DFT results

Formula, Case, Theory, Remark, "Fracture-surface segregation energy of a solute in Cu, from a bulk substitutional site to the Cu fracture surface, negative if bound [eV]"
Cu(111)/double-layer graphene coincidence interface containing Hf, "area per solute 0.66 nm², commensurate at 12:13 surface cells, twist angle of 16.1°, in-plane strains of -1.5% and -1.5% in the graphene", r2SCAN+rVV10, "not checked against measurements; an idealized interface, with no sites tried inside the graphene", -0.11